DFT results

Task: estimate the r2SCAN result for InAl3As3P in Amm2, no. 38 (shear strain of +4.5% between the [100] and [001] directions).
Answer: theoretical band gap 1.3 eV

Q: What does r2SCAN give for Rb2AsSnH in P2_1/m, no. 11?
A: The volume is 32 Å³ per atom.

Q: What does PBEsol give for BaGa2O4 in Pnma?
A: The mean electron mass is 0.31 electron masses.

Task: estimate the r2SCAN result for Hf3Fe2Ni in I4/mmm, no. 139.
Answer: energy of formation -0.2 eV per atom

Task: estimate the r2SCAN result for HfRhIn5 in P4/mmm, no. 123 (at p = 1 GPa).
Answer: volume 21 Å³ per atom

Q: What does PBEsol give for Ba2MgBi2 in Cmc2_1, no. 36 (-1.6% uniaxial deformation along [010])?
A: The mean electron mass is 0.09 electron masses.

Task: estimate the SG4 result for Pt2NiPdTe8 in P-1, no. 2.
Answer: density of states within about 0.4 eV of the Fermi level 0.466 states/eV per atom

Task: estimate the GAM result for Y2MnZrS6 in R3, no. 146 (up-up-down magnetic order).
Answer: largest spin moment on one atom 4.466 μB and energy relative to the parallel start -0.593 meV per Mn atom

Task: estimate the HLE17 result for C16H22N2O4S in P1, no. 1.
Answer: hole mass (harmonic mean over directions) 2.693 m_e

Task: estimate the rVV10 result for C10H22Cl4Se2Sn in C2/c, no. 15 (remark: doubtful).
Answer: hole mass (harmonic mean over directions) 9.091 m_e

Q: What does RPA@r2SCAN give for Sc4RhAg3 in P4/mmm, no. 123?
A: The energy of formation is -0.4 eV per atom.

Task: estimate the MACE-MPA-0 (machine-learned potential) result for NaCaIrH6 in P4/nmm, no. 129.
Answer: bulk modulus 44 GPa

Q: What does r2SCAN give for Sr2ScFe3O9 in P-3m1, no. 164?
A: The volume is 11 Å³ per atom.

Task: estimate the LDA result for chromium monosilicide in Pm-3m, no. 221.
Answer: energy of formation -0.1 eV per atom
In the lab, CrSi (P213) shows a formation enthalpy of -53.3 kJ/mol (298 K, Knudsen effusion mass spectrometry).

Task: estimate the SevenNet-0+D3(BJ) (machine-learned potential) result for Cd2Al2SiGeO8F2 in C2, no. 5.
Answer: shear modulus (Hill average) 55.21 GPa, Young's modulus (Hill average) 144.3 GPa, Poisson's ratio (Hill average) 0.307, longitudinal speed of sound in a polycrystal 6.227 km/s, transverse speed of sound in a polycrystal 3.285 km/s and elastic Debye temperature 490.7 K

Q: What does rev-vdW-DF2 give for W2Sn3SSe9 in P3m1?
A: The energy of formation is -0.2 eV per atom.

Q: What does PBEsol give for Rh4CoSi2 in R-3m, no. 166?
A: The elastic constant C13 is 168.4 GPa, the elastic constant C33 is 337.9 GPa, the elastic constant C44 is 97.46 GPa, the largest spin moment on one atom is 1.726 μB, the Poisson's ratio (Hill average) is 0.329 and the longitudinal speed of sound in a polycrystal is 6.102 km/s.

Q: What does PET-OMAD-S (machine-learned potential) give for GaAl6P2As5 in Imm2, no. 44?
A: The energy of formation is -0.4 eV per atom.

Task: estimate the PBEsol result for FeAu2Ga in Fm-3m (remark: not the ground state).
Answer: orbital moment of the most magnetic element 0.071 μB

Task: estimate the PBEsol result for Ti6Al2P in P-62m, no. 189.
Answer: energy of formation -0.6 eV per atom

Task: estimate the PET-OMat-S (machine-learned potential) result for TaZn in P4/nmm, no. 129 (remark: without LO-TO splitting).
Answer: top optical phonon 189 cm⁻¹

Q: What does LDA give for TlF in P63/mmc (remark: doubtful: it includes the strain energy of another functional's geometry)?
A: The energy relative to the Pbcm structure is 108.4 meV/atom.

Task: estimate the vdW-DF-C09 result for WIr2 in C2/m, no. 12 (keeping the WCo2 lattice).
Answer: density of states within about 0.2 eV of the Fermi level 0.610 states/eV per atom

Task: estimate the r2SCAN result for YRu2GeC in Cmcm, no. 63 (remark: doubtful: it includes the strain energy of another functional's geometry).
Answer: energy of formation -0.6 eV per atom